Simulation summary

underdense amorphous InGaZnO4 of density 5.24 g/cm³, O atom (neighbours Ga at 1.86 Å (which has 4 O), Ga at 1.86 Å (4 O), In at 2.17 Å (5 O)), pristine, quenched model 3 by r2SCAN ΔSCF (remark: not checked against measurements; a learned potential made the glass) → O 1s core-level shift (CLS) from the mean O binding energy in the pristine film 0.07 eV